* gas-phase ligand exchange SiH3N(CH3)2 + SiH3N(CH3)2 → SiH2(N(CH3)2)2 + SiH4: transition-state theory with Eckart tunneling on ωB97M-V//ωB97X-D3(BJ) (remark: not checked against measurements) base-10 logarithm of the limiting high-pressure rate constant k_∞ in cm³ molecule⁻¹ s⁻¹ at 100 °C -26.6, base-10 logarithm of the limiting high-pressure rate constant k_∞ in cm³ molecule⁻¹ s⁻¹ at 200 °C -24.5, base-10 logarithm of the limiting high-pressure rate constant k_∞ in cm³ molecule⁻¹ s⁻¹ at 300 °C -23.0, base-10 logarithm of the limiting high-pressure rate constant k_∞ in cm³ molecule⁻¹ s⁻¹ at 400 °C -22.0
* the gas-phase abstraction SiCl4 + SiH3 → SiCl3 + SiH3Cl: transition-state theory with Eckart tunneling on PBE0-D3(BJ)//ωB97X-D3(BJ) base-10 logarithm of the limiting high-pressure rate constant k_∞ in cm³ molecule⁻¹ s⁻¹ at 100 °C -19.5, base-10 logarithm of the limiting high-pressure rate constant k_∞ in cm³ molecule⁻¹ s⁻¹ at 200 °C -18.0, base-10 logarithm of the limiting high-pressure rate constant k_∞ in cm³ molecule⁻¹ s⁻¹ at 300 °C -16.9, base-10 logarithm of the limiting high-pressure rate constant k_∞ in cm³ molecule⁻¹ s⁻¹ at 400 °C -16.1
* homogeneous gas-phase silylation step VOCl₃ + Si₂H₆ → VO(SiH₃)Cl₂ + SiH₃Cl: transition-state theory with Eckart tunneling on PW6B95-D3(BJ)//ωB97X-D3(BJ) (remark: not checked against measurements) base-10 logarithm of the limiting high-pressure rate constant k_∞ in cm³ molecule⁻¹ s⁻¹ at 100 °C -32.2, base-10 logarithm of the limiting high-pressure rate constant k_∞ in cm³ molecule⁻¹ s⁻¹ at 200 °C -28.4, base-10 logarithm of the limiting high-pressure rate constant k_∞ in cm³ molecule⁻¹ s⁻¹ at 300 °C -26.0, base-10 logarithm of the limiting high-pressure rate constant k_∞ in cm³ molecule⁻¹ s⁻¹ at 400 °C -24.3
* ligand redistribution MoCl₄(g) + SiH₂I₂(g) → MoCl₃I(g) + SiH₂ClI(g): transition-state theory with Eckart tunneling on r2SCAN-D4//ωB97X-D3(BJ) (remark: not checked against measurements) base-10 logarithm of the limiting high-pressure rate constant k_∞ in cm³ molecule⁻¹ s⁻¹ at 100 °C -23.8, base-10 logarithm of the limiting high-pressure rate constant k_∞ in cm³ molecule⁻¹ s⁻¹ at 200 °C -21.9, base-10 logarithm of the limiting high-pressure rate constant k_∞ in cm³ molecule⁻¹ s⁻¹ at 300 °C -20.7, base-10 logarithm of the limiting high-pressure rate constant k_∞ in cm³ molecule⁻¹ s⁻¹ at 400 °C -19.8
* the gas-phase abstraction ScBr3 + SiH3 → ScBr2 + SiH3Br: transition-state theory with Eckart tunneling on PBE0-D3(BJ)//ωB97X-D3(BJ) (remark: not checked against measurements; in ωB97M-V at 300 °C it's limited by the products' separation, so only an upper bound; overstated, as the saddle lies below the reactants) base-10 logarithm of the limiting high-pressure rate constant k_∞ in cm³ molecule⁻¹ s⁻¹ at 100 °C -16.2, base-10 logarithm of the limiting high-pressure rate constant k_∞ in cm³ molecule⁻¹ s⁻¹ at 200 °C -14.7, base-10 logarithm of the limiting high-pressure rate constant k_∞ in cm³ molecule⁻¹ s⁻¹ at 300 °C -13.8, base-10 logarithm of the limiting high-pressure rate constant k_∞ in cm³ molecule⁻¹ s⁻¹ at 400 °C -13.1
* ligand redistribution TiI₄(g) + Zn(C₂H₅)₂(g) → Ti(C₂H₅)I₃(g) + Zn(C₂H₅)I(g): transition-state theory with Eckart tunneling on ωB97M-V//ωB97X-D3(BJ) (remark: not checked against measurements; part of the path wasn't followed, so the barrier may be higher; overstated, as the saddle lies below the reactants) base-10 logarithm of the limiting high-pressure rate constant k_∞ in cm³ molecule⁻¹ s⁻¹ at 100 °C -15.0, base-10 logarithm of the limiting high-pressure rate constant k_∞ in cm³ molecule⁻¹ s⁻¹ at 200 °C -15.1, base-10 logarithm of the limiting high-pressure rate constant k_∞ in cm³ molecule⁻¹ s⁻¹ at 300 °C -15.1, base-10 logarithm of the limiting high-pressure rate constant k_∞ in cm³ molecule⁻¹ s⁻¹ at 400 °C -15.1
* gas-phase oxidative addition of H₂O to W(CO)₅ to form WH(OH)(CO)₅: transition-state theory with Eckart tunneling on ωB97M-V//ωB97X-D3(BJ) (remark: this method missed its lab check on rates; may be far slower at low pressure) base-10 logarithm of the limiting high-pressure rate constant k_∞ in cm³ molecule⁻¹ s⁻¹ at 100 °C -23.5, base-10 logarithm of the limiting high-pressure rate constant k_∞ in cm³ molecule⁻¹ s⁻¹ at 200 °C -21.3, base-10 logarithm of the limiting high-pressure rate constant k_∞ in cm³ molecule⁻¹ s⁻¹ at 300 °C -19.7, base-10 logarithm of the limiting high-pressure rate constant k_∞ in cm³ molecule⁻¹ s⁻¹ at 400 °C -18.6
* the gas-phase ligand exchange HfI4 + SiH2Cl2 → HfClI3 + SiH2ClI: transition-state theory with Eckart tunneling on PBE0-D3(BJ)//ωB97X-D3(BJ) (remark: not checked against measurements) base-10 logarithm of the limiting high-pressure rate constant k_∞ in cm³ molecule⁻¹ s⁻¹ at 100 °C -24.6, base-10 logarithm of the limiting high-pressure rate constant k_∞ in cm³ molecule⁻¹ s⁻¹ at 200 °C -22.5, base-10 logarithm of the limiting high-pressure rate constant k_∞ in cm³ molecule⁻¹ s⁻¹ at 300 °C -21.1, base-10 logarithm of the limiting high-pressure rate constant k_∞ in cm³ molecule⁻¹ s⁻¹ at 400 °C -20.0
* MoO₂F₂ + CO → MoOF₂ + CO₂ (O transfer, gas phase): transition-state theory with Eckart tunneling on ωB97M-V//ωB97X-D3(BJ) (remark: this method missed its lab check on rates; needs a change of spin, so may be far slower) log10 of the high-pressure-limit rate constant (cm³ molecule⁻¹ s⁻¹) for the singlet pathway at 100 °C -31.2, log10 of the high-pressure-limit rate constant (cm³ molecule⁻¹ s⁻¹) for the singlet pathway at 200 °C -27.4, log10 of the high-pressure-limit rate constant (cm³ molecule⁻¹ s⁻¹) for the singlet pathway at 300 °C -25.0, log10 of the high-pressure-limit rate constant (cm³ molecule⁻¹ s⁻¹) for the singlet pathway at 400 °C -23.2
* homogeneous gas-phase silylation step GeCl₄ + SiH₄ → GeCl₃SiH₃ + HCl: transition-state theory with Eckart tunneling on PW6B95-D3(BJ)//ωB97X-D3(BJ) (remark: not checked against measurements) base-10 logarithm of the limiting high-pressure rate constant k_∞ in cm³ molecule⁻¹ s⁻¹ at 100 °C -44.5, base-10 logarithm of the limiting high-pressure rate constant k_∞ in cm³ molecule⁻¹ s⁻¹ at 200 °C -37.7, base-10 logarithm of the limiting high-pressure rate constant k_∞ in cm³ molecule⁻¹ s⁻¹ at 300 °C -33.2, base-10 logarithm of the limiting high-pressure rate constant k_∞ in cm³ molecule⁻¹ s⁻¹ at 400 °C -30.0
* gas-phase abstraction pathway from RhCl₃ + CH₃ to RhCl₂ + CH₃Cl: transition-state theory with Eckart tunneling on CCSD(T)//ωB97X-D3(BJ) (remark: not checked against measurements; in ωB97M-V at 300 °C it's limited by collisions, so only an upper bound; a ground state's spin is unsure; needs a change of spin, so may be far slower; overstated, as the saddle lies below the reactants; its basis overbinds saddles with such heavy atoms, so the barrier is probably too low) log10 reaction rate constant at 100 °C in the infinite-pressure limit (spin-doublet route, k in cm³ molecule⁻¹ s⁻¹) -9.2, log10 reaction rate constant at 200 °C in the infinite-pressure limit (spin-doublet route, k in cm³ molecule⁻¹ s⁻¹) -9.2, log10 reaction rate constant at 300 °C in the infinite-pressure limit (spin-doublet route, k in cm³ molecule⁻¹ s⁻¹) -9.1, log10 reaction rate constant at 400 °C in the infinite-pressure limit (spin-doublet route, k in cm³ molecule⁻¹ s⁻¹) -9.1
* ligand redistribution Rh(CH₂CHCH₂)(CO)₂(g) + AlCl₃(g) → RhCl(CO)₂(g) + Al(CH₂CHCH₂)Cl₂(g): transition-state theory with Eckart tunneling on PBE0-D3(BJ)//ωB97X-D3(BJ) (remark: not checked against measurements; in ωB97M-V at 300 °C it's limited by the products' separation, so only an upper bound; overstated, as the saddle lies below the reactants) base-10 logarithm of the limiting high-pressure rate constant k_∞ in cm³ molecule⁻¹ s⁻¹ at 100 °C -30.1, base-10 logarithm of the limiting high-pressure rate constant k_∞ in cm³ molecule⁻¹ s⁻¹ at 200 °C -25.4, base-10 logarithm of the limiting high-pressure rate constant k_∞ in cm³ molecule⁻¹ s⁻¹ at 300 °C -22.3, base-10 logarithm of the limiting high-pressure rate constant k_∞ in cm³ molecule⁻¹ s⁻¹ at 400 °C -20.1
* gas-phase abstraction Ru(cymene)(tmm) + OH → Ru(cyclo[C(C(CH3)2)CHCHC(CH3)CHCH])(tmm) + H2O, cymene: p-cymene, tmm: trimethylenemethane: transition-state theory with Eckart tunneling on ωB97M-V//ωB97X-D3(BJ) (remark: not checked against measurements; overstated, as the saddle lies below the reactants) base-10 logarithm of the limiting high-pressure rate constant k_∞ in cm³ molecule⁻¹ s⁻¹ at 100 °C -10.2, base-10 logarithm of the limiting high-pressure rate constant k_∞ in cm³ molecule⁻¹ s⁻¹ at 200 °C -10.8, base-10 logarithm of the limiting high-pressure rate constant k_∞ in cm³ molecule⁻¹ s⁻¹ at 300 °C -11.2, base-10 logarithm of the limiting high-pressure rate constant k_∞ in cm³ molecule⁻¹ s⁻¹ at 400 °C -11.4
* gas-phase oxidative addition Ru(Me-amd)2(CO) + NH3 → RuH(Me-amd)2(NH2)(CO), Me-amd: N,N'-dimethylacetamidinate: transition-state theory with Eckart tunneling on ωB97M-V//ωB97X-D3(BJ) (remark: this method missed its lab check on rates; may be far slower at low pressure) base-10 logarithm of the limiting high-pressure rate constant k_∞ in cm³ molecule⁻¹ s⁻¹ at 100 °C -27.9, base-10 logarithm of the limiting high-pressure rate constant k_∞ in cm³ molecule⁻¹ s⁻¹ at 200 °C -25.0, base-10 logarithm of the limiting high-pressure rate constant k_∞ in cm³ molecule⁻¹ s⁻¹ at 300 °C -23.0, base-10 logarithm of the limiting high-pressure rate constant k_∞ in cm³ molecule⁻¹ s⁻¹ at 400 °C -21.6
* gas-phase reaction HN(CH3)2 + Si(NH2)4 → NH3 + Si(NH2)3(N(CH3)2), second reactant: a molecular model of an amino group; surface modeled: silicon nitride: transition-state theory with Eckart tunneling on PW6B95-D3(BJ)//ωB97X-D3(BJ) (remark: not checked against measurements; part of the path wasn't followed, so the barrier may be higher) base-10 logarithm of the limiting high-pressure rate constant k_∞ in cm³ molecule⁻¹ s⁻¹ at 100 °C -29.6, base-10 logarithm of the limiting high-pressure rate constant k_∞ in cm³ molecule⁻¹ s⁻¹ at 200 °C -26.7, base-10 logarithm of the limiting high-pressure rate constant k_∞ in cm³ molecule⁻¹ s⁻¹ at 300 °C -24.6, base-10 logarithm of the limiting high-pressure rate constant k_∞ in cm³ molecule⁻¹ s⁻¹ at 400 °C -23.2
* ligand redistribution Ni(CH₂CHCH₂)₂(g) + Zn(C₂H₅)₂(g) → Ni(CH₂CHCH₂)(C₂H₅)(g) + Zn(CH₂CHCH₂)(C₂H₅)(g): transition-state theory with Eckart tunneling on r2SCAN-D4//ωB97X-D3(BJ) (remark: not checked against measurements) base-10 logarithm of the limiting high-pressure rate constant k_∞ in cm³ molecule⁻¹ s⁻¹ at 100 °C -21.6, base-10 logarithm of the limiting high-pressure rate constant k_∞ in cm³ molecule⁻¹ s⁻¹ at 200 °C -18.8, base-10 logarithm of the limiting high-pressure rate constant k_∞ in cm³ molecule⁻¹ s⁻¹ at 300 °C -16.9, base-10 logarithm of the limiting high-pressure rate constant k_∞ in cm³ molecule⁻¹ s⁻¹ at 400 °C -15.8
* gas-phase abstraction pathway from MoCl₅ + CH₃ to MoCl₄ + CH₃Cl: transition-state theory with Eckart tunneling on CCSD(T)//ωB97X-D3(BJ) (remark: not checked against measurements; overstated, as the saddle lies below the reactants; its basis overbinds saddles with such heavy atoms, so the barrier is probably too low) base-10 logarithm of the limiting high-pressure rate constant k_∞ in cm³ molecule⁻¹ s⁻¹ at 100 °C -15.3, base-10 logarithm of the limiting high-pressure rate constant k_∞ in cm³ molecule⁻¹ s⁻¹ at 200 °C -15.0, base-10 logarithm of the limiting high-pressure rate constant k_∞ in cm³ molecule⁻¹ s⁻¹ at 300 °C -14.8, base-10 logarithm of the limiting high-pressure rate constant k_∞ in cm³ molecule⁻¹ s⁻¹ at 400 °C -14.6
* gas-phase reaction HfCp2Cl2 + Si(OH)2(OSiH3)2 → Hf(OSi(OH)(OSiH3)2)CpCl2 + CpH, second reactant: a molecular model of a geminal silanol; surface modeled: silica: transition-state theory with Eckart tunneling on PBE0-D3(BJ)//ωB97X-D3(BJ) (remark: not checked against measurements) base-10 logarithm of the limiting high-pressure rate constant k_∞ in cm³ molecule⁻¹ s⁻¹ at 100 °C -22.0, base-10 logarithm of the limiting high-pressure rate constant k_∞ in cm³ molecule⁻¹ s⁻¹ at 200 °C -21.2, base-10 logarithm of the limiting high-pressure rate constant k_∞ in cm³ molecule⁻¹ s⁻¹ at 300 °C -20.6, base-10 logarithm of the limiting high-pressure rate constant k_∞ in cm³ molecule⁻¹ s⁻¹ at 400 °C -20.1
* ligand redistribution WF₆(g) + Al(C₂H₅)₃(g) → W(C₂H₅)F₅(g) + Al(C₂H₅)₂F(g): transition-state theory with Eckart tunneling on r2SCAN-D4//ωB97X-D3(BJ) (remark: not checked against measurements) base-10 logarithm of the limiting high-pressure rate constant k_∞ in cm³ molecule⁻¹ s⁻¹ at 100 °C -16.5, base-10 logarithm of the limiting high-pressure rate constant k_∞ in cm³ molecule⁻¹ s⁻¹ at 200 °C -16.2, base-10 logarithm of the limiting high-pressure rate constant k_∞ in cm³ molecule⁻¹ s⁻¹ at 300 °C -16.0, base-10 logarithm of the limiting high-pressure rate constant k_∞ in cm³ molecule⁻¹ s⁻¹ at 400 °C -15.8
* the gas-phase abstraction MoO2F2 + SiH3 → MoO2F + SiH3F: transition-state theory with Eckart tunneling on ωB97M-V//ωB97X-D3(BJ) (remark: not checked against measurements; a far lower saddle may exist; overstated, as the saddle lies below the reactants) base-10 logarithm of the limiting high-pressure rate constant k_∞ in cm³ molecule⁻¹ s⁻¹ at 100 °C -12.4, base-10 logarithm of the limiting high-pressure rate constant k_∞ in cm³ molecule⁻¹ s⁻¹ at 200 °C -12.6, base-10 logarithm of the limiting high-pressure rate constant k_∞ in cm³ molecule⁻¹ s⁻¹ at 300 °C -12.8, base-10 logarithm of the limiting high-pressure rate constant k_∞ in cm³ molecule⁻¹ s⁻¹ at 400 °C -12.8
* the gas-phase reaction MoO2Br2 + SiF(OSiH3)3 → MoO2BrF + SiBr(OSiH3)3, second reactant: a molecular model of a fluoride; surface modeled: silica: transition-state theory with Eckart tunneling on PBE0-D3(BJ)//ωB97X-D3(BJ) (remark: not checked against measurements) base-10 logarithm of the limiting high-pressure rate constant k_∞ in cm³ molecule⁻¹ s⁻¹ at 100 °C -32.7, base-10 logarithm of the limiting high-pressure rate constant k_∞ in cm³ molecule⁻¹ s⁻¹ at 200 °C -29.3, base-10 logarithm of the limiting high-pressure rate constant k_∞ in cm³ molecule⁻¹ s⁻¹ at 300 °C -27.1, base-10 logarithm of the limiting high-pressure rate constant k_∞ in cm³ molecule⁻¹ s⁻¹ at 400 °C -25.5
* gas-phase oxidative addition of Si₂H₆ to Ir(acac)(CO)₂ to give Ir(SiH₃)₂(acac)(CO)₂, acac: acetylacetonate: transition-state theory with Eckart tunneling on PW6B95-D3(BJ)//ωB97X-D3(BJ) (remark: the same calculation in ωB97M-V missed its lab check on rates; may be far slower at low pressure) base-10 logarithm of the limiting high-pressure rate constant k_∞ in cm³ molecule⁻¹ s⁻¹ at 100 °C -25.4, base-10 logarithm of the limiting high-pressure rate constant k_∞ in cm³ molecule⁻¹ s⁻¹ at 200 °C -23.2, base-10 logarithm of the limiting high-pressure rate constant k_∞ in cm³ molecule⁻¹ s⁻¹ at 300 °C -21.7, base-10 logarithm of the limiting high-pressure rate constant k_∞ in cm³ molecule⁻¹ s⁻¹ at 400 °C -20.6
* the gas-phase protolysis WCl5 + CH3OH → W(CH3O)Cl4 + HCl: transition-state theory with Eckart tunneling on ωB97M-V//ωB97X-D3(BJ) (remark: this method missed its lab check on rates; overstated, as the saddle lies below the reactants; strong spin-orbit coupling is left out) base-10 logarithm of the limiting high-pressure rate constant k_∞ in cm³ molecule⁻¹ s⁻¹ at 100 °C -12.9, base-10 logarithm of the limiting high-pressure rate constant k_∞ in cm³ molecule⁻¹ s⁻¹ at 200 °C -13.1, base-10 logarithm of the limiting high-pressure rate constant k_∞ in cm³ molecule⁻¹ s⁻¹ at 300 °C -13.2, base-10 logarithm of the limiting high-pressure rate constant k_∞ in cm³ molecule⁻¹ s⁻¹ at 400 °C -13.2
* gas-phase oxidative addition of CH₃CH₂I to PtCl₂(CO) to form Pt(C₂H₅)Cl₂I(CO): transition-state theory with Eckart tunneling on PBE0-D3(BJ)//ωB97X-D3(BJ) (remark: the same calculation in ωB97M-V missed its lab check on rates; may be far slower at low pressure; the pair may be trapped as a complex; backside and radical paths weren't searched) base-10 logarithm of the limiting high-pressure rate constant k_∞ in cm³ molecule⁻¹ s⁻¹ at 100 °C -15.7, base-10 logarithm of the limiting high-pressure rate constant k_∞ in cm³ molecule⁻¹ s⁻¹ at 200 °C -15.5, base-10 logarithm of the limiting high-pressure rate constant k_∞ in cm³ molecule⁻¹ s⁻¹ at 300 °C -15.4, base-10 logarithm of the limiting high-pressure rate constant k_∞ in cm³ molecule⁻¹ s⁻¹ at 400 °C -15.3
* protonolysis reaction SiH₂Cl₂(g) + HN(CH₃)₂(g) → SiHCl₂N(CH₃)₂(g) + H₂(g): transition-state theory with Eckart tunneling on PW6B95-D3(BJ)//ωB97X-D3(BJ) (remark: the same calculation in ωB97M-V missed its lab check on rates) base-10 logarithm of the limiting high-pressure rate constant k_∞ in cm³ molecule⁻¹ s⁻¹ at 100 °C -30.3, base-10 logarithm of the limiting high-pressure rate constant k_∞ in cm³ molecule⁻¹ s⁻¹ at 200 °C -27.2, base-10 logarithm of the limiting high-pressure rate constant k_∞ in cm³ molecule⁻¹ s⁻¹ at 300 °C -25.0, base-10 logarithm of the limiting high-pressure rate constant k_∞ in cm³ molecule⁻¹ s⁻¹ at 400 °C -23.4
* gas-phase reaction HfI4 + SiCl(OSiH3)3 → HfClI3 + SiI(OSiH3)3, second reactant: a molecular model of a chloride; surface modeled: silica: transition-state theory with Eckart tunneling on ωB97M-V//ωB97X-D3(BJ) (remark: not checked against measurements; another of the model's groups binds in the highest saddle, which may lie too low) base-10 logarithm of the limiting high-pressure rate constant k_∞ in cm³ molecule⁻¹ s⁻¹ at 100 °C -26.1, base-10 logarithm of the limiting high-pressure rate constant k_∞ in cm³ molecule⁻¹ s⁻¹ at 200 °C -24.2, base-10 logarithm of the limiting high-pressure rate constant k_∞ in cm³ molecule⁻¹ s⁻¹ at 300 °C -23.0, base-10 logarithm of the limiting high-pressure rate constant k_∞ in cm³ molecule⁻¹ s⁻¹ at 400 °C -22.0
* gas-phase ligand exchange Pt(acac)2 + SiH2Cl2 → Pt(acac)Cl + SiH2ClOC(CH3)(CHC(CH3)(O)), acac: acetylacetonate: transition-state theory with Eckart tunneling on r2SCAN-D4//ωB97X-D3(BJ) (remark: not checked against measurements) base-10 logarithm of the limiting high-pressure rate constant k_∞ in cm³ molecule⁻¹ s⁻¹ at 100 °C -31.1, base-10 logarithm of the limiting high-pressure rate constant k_∞ in cm³ molecule⁻¹ s⁻¹ at 200 °C -27.7, base-10 logarithm of the limiting high-pressure rate constant k_∞ in cm³ molecule⁻¹ s⁻¹ at 300 °C -25.4, base-10 logarithm of the limiting high-pressure rate constant k_∞ in cm³ molecule⁻¹ s⁻¹ at 400 °C -23.8
* the gas-phase oxidative addition IrCl(CO)2 + H2O → IrH(OH)Cl(CO)2: transition-state theory with Eckart tunneling on CCSD(T)//ωB97X-D3(BJ) (remark: the same calculation in ωB97M-V missed its lab check on rates; may be far slower at low pressure; its basis overbinds saddles with such heavy atoms, so the barrier is probably too low) base-10 logarithm of the limiting high-pressure rate constant k_∞ in cm³ molecule⁻¹ s⁻¹ at 100 °C -19.3, base-10 logarithm of the limiting high-pressure rate constant k_∞ in cm³ molecule⁻¹ s⁻¹ at 200 °C -18.2, base-10 logarithm of the limiting high-pressure rate constant k_∞ in cm³ molecule⁻¹ s⁻¹ at 300 °C -17.4, base-10 logarithm of the limiting high-pressure rate constant k_∞ in cm³ molecule⁻¹ s⁻¹ at 400 °C -16.8
* gas-phase reaction WF6 + HOSiH2OSiH2OH → W(OSiH2OSiH2OH)F5 + HF, second reactant: a molecular model of a pair of neighbouring silanols; surface modeled: silica: transition-state theory with Eckart tunneling on r2SCAN-D4//ωB97X-D3(BJ) (remark: not checked against measurements; a proton relay through the neighboring OH wasn't searched, and can be far lower) base-10 logarithm of the limiting high-pressure rate constant k_∞ in cm³ molecule⁻¹ s⁻¹ at 100 °C -21.6, base-10 logarithm of the limiting high-pressure rate constant k_∞ in cm³ molecule⁻¹ s⁻¹ at 200 °C -20.3, base-10 logarithm of the limiting high-pressure rate constant k_∞ in cm³ molecule⁻¹ s⁻¹ at 300 °C -19.5, base-10 logarithm of the limiting high-pressure rate constant k_∞ in cm³ molecule⁻¹ s⁻¹ at 400 °C -18.9
* ligand redistribution NbI₅(g) + AlH(CH₃)₂(g) → NbHI₄(g) + Al(CH₃)₂I(g): transition-state theory with Eckart tunneling on r2SCAN-D4//ωB97X-D3(BJ) (remark: not checked against measurements; in ωB97M-V at 300 °C it's limited by collisions, so only an upper bound; overstated, as the saddle lies below the reactants) base-10 logarithm of the limiting high-pressure rate constant k_∞ in cm³ molecule⁻¹ s⁻¹ at 100 °C -9.5, base-10 logarithm of the limiting high-pressure rate constant k_∞ in cm³ molecule⁻¹ s⁻¹ at 200 °C -9.5, base-10 logarithm of the limiting high-pressure rate constant k_∞ in cm³ molecule⁻¹ s⁻¹ at 300 °C -9.4, base-10 logarithm of the limiting high-pressure rate constant k_∞ in cm³ molecule⁻¹ s⁻¹ at 400 °C -9.4
* the gas-phase protolysis HfF4 + HCl → HfClF3 + HF: transition-state theory with Eckart tunneling on PW6B95-D3(BJ)//ωB97X-D3(BJ) (remark: the same calculation in ωB97M-V missed its lab check on rates) base-10 logarithm of the limiting high-pressure rate constant k_∞ in cm³ molecule⁻¹ s⁻¹ at 100 °C -14.9, base-10 logarithm of the limiting high-pressure rate constant k_∞ in cm³ molecule⁻¹ s⁻¹ at 200 °C -14.4, base-10 logarithm of the limiting high-pressure rate constant k_∞ in cm³ molecule⁻¹ s⁻¹ at 300 °C -14.1, base-10 logarithm of the limiting high-pressure rate constant k_∞ in cm³ molecule⁻¹ s⁻¹ at 400 °C -13.8
* gas-phase reaction HfCp2Cl2 + HOSiH2OSiH2OH → Hf(OSiH2OSiH2OH)CpCl2 + CpH, path: direct proton transfer from the second OH; second reactant: a molecular model of a pair of neighbouring silanols; surface modeled: silica: transition-state theory with Eckart tunneling on PW6B95-D3(BJ)//ωB97X-D3(BJ) (remark: not checked against measurements; part of the path wasn't followed, so the barrier may be higher; a far lower saddle may exist) base-10 logarithm of the limiting high-pressure rate constant k_∞ in cm³ molecule⁻¹ s⁻¹ at 100 °C -22.6, base-10 logarithm of the limiting high-pressure rate constant k_∞ in cm³ molecule⁻¹ s⁻¹ at 200 °C -21.6, base-10 logarithm of the limiting high-pressure rate constant k_∞ in cm³ molecule⁻¹ s⁻¹ at 300 °C -20.9, base-10 logarithm of the limiting high-pressure rate constant k_∞ in cm³ molecule⁻¹ s⁻¹ at 400 °C -20.3